Simulation summary

Calculations on an ordered monolayer of the thiol C11H24S (R-SH → RS* + ½ H2, R = undecyl) on bare Cu(100) surface (molecular coverage 3.94 nm⁻², 1 per periodic cell) with rev-vdW-DF2 (remark: this kind of calculation missed its lab check; without the metal adatoms that real thiolates bind; such changes were mostly too negative) yield a change in work function on coating of -1.51 eV.